Simulation summary

According to r²SCAN, Al3GaP3Sb (Cm) (-1% axial strain in the [010] direction) has an energy relative to the unstrained cell of 0.876 meV/atom and a uniaxial stress, positive in tension of -1.257 GPa.
At the PET-OMAD-S (machine-learned potential) level, copper(I) tetraiodomercurate(II) (P-42m) shows an energy of formation of -0.3 eV per atom.